Calculated properties

With DFT-PBE, we obtain for Li3SrAlTe4 (P-43m) a static dielectric constant of 9.
With DFT-PBEsol, we obtain for tetragonal SrWO4 (uniaxially strained by +1.2% along [001]) a static dielectric constant of 9. As measured, unstrained SrWO4 (I41/a) has a static permittivity of 7.9 (ceramic, microwave frequency).
With PET-OMat-S (machine-learned potential), we obtain for Zr2TiN3 (C2/m) (C2/m atomic arrangement with 50% mixed pairs) a ΔEf of -1.8 eV per atom.
With DFT-PBEsol, we obtain for ordered Sn0.125Si0.375Ge0.5 (P-43m) a minimum optical phonon frequency ω_min at the Γ point (imaginary modes negative) of 68.05 cm^-1.